Calculated properties

Compound & Case & Method & Remark & Energy relative to 0.5 perovskite BaTiO3 + 0.5 perovskite BaZrO3 [meV per formula unit] \\
\hline
a (111) superlattice of perovskite BaTiO3 and BaZrO3 & 1 and 1 cation planes in turn, stress-free & DFT-LDA & not checked against measurements & -11.6 \\